DFT results

Compound, Space group, System, Functional, Remark, Result
triclinic C6H8N10O10, P-1, (010) in-plane biaxial strain of -0.8%, HSE06+D3, -, theoretical bandgap 3.56 eV
orthorhombic CrFeIr2, Pmmm, (001) in-plane biaxial strain of +3%, DFT-LDA, -, density of states within about 0.2 eV of the Fermi energy 1.131 states/eV per atom; average vF 3.319 10⁵ m/s; spin polarisation in the vicinity of the Fermi level 5.06 %; largest atomic spin magnetic moment 1.991 μ_B; magnetocrystalline anisotropy energy E_MCA (positive favors an easy axis) -0.258 meV/atom; Ku -3.206 MJ/m³
Cu3AsSe4, Pmn21, on the lattice of Cu3AsS4, vdW-DF3-opt2, -, density of states within about 0.4 eV of the Fermi energy 0.357 states/eV per atom
tetragonal ZrGeO4, P4/nbm, (001) in-plane biaxial strain of +1%, r2SCAN meta-GGA, doubtful, directionally averaged hole effective mass (harmonic mean) 2.204 m0